Q: What does optB88-vdW//r2SCAN+rVV10 give for the reaction O-[C3H9Si]* + MoO2Cl2 → O-MoOCl2(O[C3H9Si])* at a full inhibitor layer of hexamethyldisilazane (bound by SiMe3(NHSiMe3) + H* → SiC3H9* + SiC3H11N; 2.7 per nm²) on amorphous Al2O3 with 7.2 OH per nm² (1.11 nm² cell) (remark: not checked against measurements; one patch of a glass that a learned potential made; the slab has a lower form)?
A: The E_TS − E(separated reactants) is 0.73 eV, the surface reaction barrier starting from the adsorbed state is 1.37 eV and the ΔE_rxn (separated reactants → adsorbed products) is -0.54 eV.

Task: estimate the PBE0-D3(BJ)//ωB97X-D3(BJ) result for the gas-phase reaction HCl + Si(OH)3(Si(OH)3) → SiH(OH)3 + SiCl(OH)3 (second reactant: a molecular model of an oxygen vacancy, which is an Si-Si bond; surface modeled: silica) (remark: not checked against measurements).
Answer: reaction enthalpy ΔH_r (298 K) -112.5 kJ/mol

Q: What does RPBE//rev-vdW-DF2 give for scission of surface-bound CCCH2CHO into surface-bound CH2CHO and C2 on W(110) (remark: not checked against measurements)?
A: The energy change of the surface reaction, each species adsorbed on its own is -0.41 eV.

Q: What does transition-state theory on rev-vdW-DF2//r2SCAN+rVV10 (no better than guessing on published processes) give for the initial uptake of MoCl5 after the inhibitor butanal (100 Pa; a full layer wherever it stays) on bare Mo(110) versus amorphous Si3N4 with 4.3 NH2 and 4.3 NH per nm² (precursor at 10 Pa) (remark: this method missed its lab check on sticking probabilities; first steps on ideal surfaces, not a film's selectivity; one patch of a glass that a learned potential made; the limits are for a further step that takes 1 s or no time; the slab has a lower form; this approach missed its lab check on selectivity; uptake on Mo(110) is rough; uptake on Si3N4 may be too high)?
A: The lower bound on the base-10 logarithm of the uptake rate on Mo(110) relative to Si3N4 at 400 °C is -8.6, the lower bound on the base-10 logarithm of the uptake rate on Mo(110) relative to Si3N4 at 550 °C is -10.3, the upper bound on log10 of the uptake-rate ratio, Mo(110) to Si3N4, at 400 °C is -4.9 and the upper bound on log10 of the uptake-rate ratio, Mo(110) to Si3N4, at 550 °C is -3.9.

Q: What does r2SCAN on r2SCAN+rVV10 geometries give for a surface Mo atom (bonded to 10 Mo, and to 2 C and N of the adsorbate; 0.1 Å below the adsorbate-free surface's top heavy atom) beside intact adsorbed benzotriazole on bare Mo(110) (coverage 0.89 per nm²)?
A: The ground-state QTAIM charge of Mo is 0.30 e and the Bader charge of Mo with the core hole (hole charge included) is -0.15 e.

Q: What does PBEsol ΔSCF on r2SCAN geometries give for O_P–H_i in cubic indium phosphide [F-43m] (charge +2, atom: P with 4 In at 2.51 to 2.61 Å, 2.9 Å from the defect) (remark: such values missed their lab check, which had only other elements; one k-point can split like atoms by about 0.3 eV)?
A: The P 2p core-level shift relative to the perfect crystal is 0.58 eV.

Q: What does r2SCAN on r2SCAN+rVV10 geometries give for a Mo atom (bonded to 2 O and 2 Cl, and to 2 Si and 2 Ni of the surface) of intact adsorbed MoO2Cl2 on pristine (010) facet of Pnma NiSi (smallest lattice constant b) (coverage = 0.89/nm2) (remark: the thin slab distorts; the surface is metastable, as it has a lower form)?
A: The ground-state QTAIM charge of Mo is 1.56 e, the Bader charge of Mo with the core hole (hole charge included) is 1.14 e and the Bader electrons gained by the adsorbate upon core-hole creation (overestimates the charge transfer) is 1.25.

Q: What does ωB97M-V without VV10//ωB97X-D3(BJ) give for gaseous FeBr(CO)4 (name: bromotetracarbonyliron) (remark: not checked against measurements)?
A: The α_iso (static, electronic) is 16.3 Å³.

Task: estimate the LAK on r2SCAN geometries result for an O atom (bonded to 3 In and 1 Zn at 1.98 to 2.23 Å) in amorphous In-Ga-Zn oxide (In:Ga:Zn = 3:1:2) (defect-free, quenched sample 2) (remark: such values missed their lab check; a learned potential made the glass).
Answer: ¹⁷O quadrupole coupling constant (C_Q) 1.19 MHz

Q: What does HSE06 give for B on Ge's site next to a vacancy of Ge in diamond-cubic Ge [Fd-3m] (at the measured lattice, charge 0, spin 1/2, about Cs symmetry, nucleus: Ge with 4 Ge at 2.45 to 2.46 Å, 6.26 Å from the atom with the most spin, mean of 2 alike) (remark: sensitive to the k-mesh; rough, as it's sensitive to the k-mesh; the isotropic part lacks core polarization)?
A: The ⁷³Ge isotropic HF parameter a is -7.90 MHz and the ⁷³Ge dipolar hyperfine constant T (A∥ = a_iso + 2T) is -0.97 MHz.

Task: estimate the PBE0-D3(BJ)//ωB97X-D3(BJ) result for F⁻ formation from gaseous SnH3F by electron-induced ion-pair dissociation, leaving SnH3⁺ (remark: not checked against measurements).
Answer: thermochemical threshold E_th(0 K) 9.28 eV

Task: estimate the r2SCAN-D4//ωB97X-D3(BJ) result for the gas-phase dissociation SnMe(OMe)2 → Sn(OMe)2 + CH3 (remark: not checked against measurements).
Answer: bond dissociation energy at 0 K 0.74 eV